{"compound": "non-crystalline In-Ga oxide of metal composition In:Ga = 1:2", "system": "O atom (bonded to 2 In and 1 Ga; 2.48 Å from the defect) at interstitial H (charge -1; as H on metal; nearest metals Ga at 1.6 Å, In at 1.9 Å, Ga at 2.9 Å, Ga at 3.3 Å and In at 3.6 Å)", "method": "HSE06 on r2SCAN geometries", "remark": "such values missed their lab check; a learned potential made the glass; usually not the lowest form at this charge", "oxygen-17 quadrupolar coupling C_Q [MHz]": 6.24}
{"compound": "In-Ga-Zn oxide (amorphous, 3:2:1 metal atomic ratio)", "system": "O atom (bonded to 1 In, 2 Ga and 1 Zn; 3.04 Å from the defect) at an O vacancy with one H 2.8 Å away (charge -1; as H on metal; the missing O was bonded to 4 In; the metals nearest to the vacant site are In at 1.7 Å, In at 2.0 Å, In at 2.2 Å, In at 2.4 Å and Ga at 3.4 Å)", "method": "HSE06 on r2SCAN geometries", "remark": "such values missed their lab check; a learned potential made the glass; it may ionize in a larger cell; metals trap two of the electrons, and in HSE06 such forms are almost never as stable as charge +1", "oxygen-17 quadrupolar coupling C_Q [MHz]": -2.92}
{"compound": "non-crystalline Ga-Zn oxide of metal composition Ga:Zn = 5:1", "system": "O atom (neighbours Ga at 1.93 Å (which has 5 O), Ga at 1.94 Å (4 O), Ga at 1.97 Å (3 O), Zn at 2.25 Å (6 O); 2.79 Å from the defect) at an O vacancy holding one H (charge -1; as H on metal; the missing O was bonded to 3 Ga; nearest metals Ga at 1.6 Å, Ga at 1.7 Å, Ga at 2.1 Å, Ga at 3.2 Å and Ga at 3.6 Å)", "method": "HSE06 on r2SCAN geometries", "remark": "such values missed their lab check; a learned potential made the glass; metals trap two of the electrons", "oxygen-17 quadrupolar coupling C_Q [MHz]": 2.14, "quadrupolar asymmetry": 0.65}
{"compound": "non-crystalline Ga-Zn oxide of metal composition Ga:Zn = 1:2", "system": "O atom (bonded to 1 Ga and 3 Zn at 1.93 to 2.04 Å), defect-free, melt-quenched sample 6", "method": "r2SCAN with semicore states", "remark": "such values missed their lab check; a learned potential made the glass", "oxygen-17 quadrupolar coupling C_Q [MHz]": 1.36}
{"compound": "amorphous InGaZnO4 with a low mass density of 4.75 g cm⁻³", "system": "O atom (bonded to 1 Ga and 2 Zn; 3.09 Å from the defect) at two interstitial H from a split H2 (charge 0; as one H on metal and a hydroxyl; the metals nearest to either H are Zn at 1.6 Å, Ga at 2.5 Å, Zn at 2.5 Å, Ga at 3.2 Å and In at 3.7 Å)", "method": "HSE06 on r2SCAN geometries", "remark": "such values missed their lab check; a learned potential made the glass", "oxygen-17 quadrupolar coupling C_Q [MHz]": 4.85}
{"compound": "non-crystalline Ga-Zn oxide of metal composition Ga:Zn = 2:1", "system": "O atom (bonded to 3 Ga at 1.86 to 1.91 Å), defect-free, melt-quenched sample 3", "method": "LAK on r2SCAN geometries", "remark": "such values missed their lab check; a learned potential made the glass", "oxygen-17 quadrupolar coupling C_Q [MHz]": 4.97}
{"compound": "In-Ga-Zn oxide (amorphous, 2:1:2 metal atomic ratio)", "system": "O atom (bonded to 2 In and 1 Ga; 3.63 Å from the defect) at an O vacancy holding one H (charge -1; as H on metal; the missing O was bonded to 1 In, 1 Ga and 1 Zn; nearest metals Ga at 1.8 Å, Zn at 1.9 Å, Zn at 2.5 Å, In at 2.7 Å and Ga at 3.6 Å)", "method": "LAK on r2SCAN geometries", "remark": "such values missed their lab check; a learned potential made the glass; it may ionize in a larger cell; metals trap two of the electrons, and in HSE06 such forms are almost never as stable as charge +1", "oxygen-17 quadrupolar coupling C_Q [MHz]": 5.32}
{"compound": "amorphous In-Ga oxide (In:Ga = 3:1)", "system": "O atom (bonded to 3 In; 2.67 Å from the defect) at interstitial H (charge +1; as a hydroxyl; nearest metals In at 2.6 Å, Ga at 2.6 Å, Ga at 2.7 Å, In at 2.9 Å and In at 2.9 Å)", "method": "HSE06 on r2SCAN geometries", "remark": "such values missed their lab check; a learned potential made the glass", "oxygen-17 quadrupolar coupling C_Q [MHz]": 1.80}
{"compound": "In-Ga-Zn oxide (amorphous, 2:3:1 metal atomic ratio)", "system": "O atom (bonded to 2 In, 1 Ga and 1 Zn at 2.01 to 2.19 Å), defect-free, melt-quenched sample 6", "method": "LAK on r2SCAN geometries", "remark": "such values missed their lab check; a learned potential made the glass; the sign means little, as η is near 1", "oxygen-17 quadrupolar coupling C_Q [MHz]": -2.69}
{"compound": "In-Ga-Zn oxide (amorphous, 10:1:1 metal atomic ratio)", "system": "O atom (bonded to 4 In at 2.10 to 2.21 Å), defect-free, melt-quenched sample 5", "method": "r2SCAN with semicore states", "remark": "such values missed their lab check; a learned potential made the glass; the sign means little, as η is near 1", "oxygen-17 quadrupolar coupling C_Q [MHz]": -2.21}
{"compound": "non-crystalline In-Zn oxide of metal composition In:Zn = 2:1", "system": "O atom (bonded to 4 In; to 3 In without the defect; 2.52 Å from the defect) at an O vacancy holding two H (charge 0; as two H on metals; the missing O was bonded to 3 In and 1 Zn; nearest metals In at 2.0 Å, In at 2.1 Å, In at 2.4 Å, Zn at 2.7 Å and In at 3.3 Å)", "method": "HSE06 on r2SCAN geometries", "remark": "such values missed their lab check; a learned potential made the glass", "oxygen-17 quadrupolar coupling C_Q [MHz]": 2.82}
{"compound": "In-Ga-Zn oxide (amorphous, 1:1:4 metal atomic ratio)", "system": "O atom (bonded to 1 In, 1 Ga and 1 Zn at 1.83 to 2.09 Å), defect-free, melt-quenched sample 6", "method": "r2SCAN with semicore states", "remark": "such values missed their lab check; a learned potential made the glass", "oxygen-17 quadrupolar coupling C_Q [MHz]": 5.44}